r2SCAN with HSE06's shift run on a-Zr23.3Si10O66.7 (remark: a learned potential made the glass) finished: calculated Tauc gap = 5.31 eV, refractive index at 633 nm = 1.976
r2SCAN with HSE06's shift run on a-Ta18.2Ti12.1O69.7 (remark: a learned potential made the glass) finished: calculated Tauc gap = 4.28 eV, refractive index at 633 nm = 2.225
r2SCAN with HSE06's shift run on a-Al27.8Nb5.6Hf3.7O63 (remark: a learned potential made the glass) finished: calculated Tauc gap = 4.59 eV, refractive index at 633 nm = 1.848
r2SCAN with HSE06's shift run on amorphous Ta67Ge33 oxide (remark: a learned potential made the glass) finished: calculated Tauc gap = 4.90 eV, refractive index at 633 nm = 1.942
r2SCAN with HSE06's shift run on amorphous Si94Al6 oxynitride with 64% N (remark: a learned potential made the glass) finished: calculated Tauc gap = 4.84 eV, refractive index at 633 nm = 1.876
r2SCAN with HSE06's shift run on a-Si–Al–O–N (22.5 at.% Si, 17.7 at.% Al, 36.5 at.% O and 23.3 at.% N) (remark: a learned potential made the glass) finished: calculated Tauc gap = 5.19 eV, refractive index at 633 nm = 1.762
r2SCAN with HSE06's shift run on amorphous Si53B25Ge16Al6 oxide (remark: a learned potential made the glass) finished: calculated Tauc gap = 6.24 eV, refractive index at 633 nm = 1.498
r2SCAN with HSE06's shift run on a-Si–Sr–Zr–O–N (20 at.% Si, 11.8 at.% Sr, 7.4 at.% Zr, 49.3 at.% O and 11.6 at.% N) (remark: a learned potential made the glass) finished: calculated Tauc gap = 4.37 eV, refractive index at 633 nm = 1.803
r2SCAN with HSE06's shift run on a-Mg17.6Hf12.2Zr9.4O60.8 (remark: a learned potential made the glass) finished: calculated Tauc gap = 5.55 eV, refractive index at 633 nm = 1.962
r2SCAN with HSE06's shift run on amorphous As31Ge13Se56 (remark: a learned potential made the glass; this method failed a lab check: Tauc gap, between like materials) finished: calculated Tauc gap = 1.53 eV
r2SCAN with HSE06's shift run on a-Ge25.4Zn11.9O62.7 (remark: a learned potential made the glass) finished: calculated Tauc gap = 3.63 eV, refractive index at 633 nm = 1.782
r2SCAN with HSE06's shift run on a-AsTeSe (atomic ratio As:Te:Se = 29:33:38) (remark: a learned potential made the glass; this method failed a lab check: Tauc gap, between like materials) finished: calculated Tauc gap = 1.00 eV